DFT results

At the LAK on r2SCAN geometries level, an O atom (bonded to 3 In and 1 Zn; 2.64 Å from the defect) at an O vacancy (charge 0; the missing O was bonded to 1 In, 1 Ga and 1 Zn; nearest metals Ga at 1.5 Å, Zn at 1.7 Å, In at 2.1 Å, Ga at 2.8 Å and Ga at 3.3 Å) in amorphous InGaZnO4 of low density (5.53 g/cm³) (remark: such values missed their lab check; a learned potential made the glass) shows a NQCC C_Q for ¹⁷O of 3.32 MHz.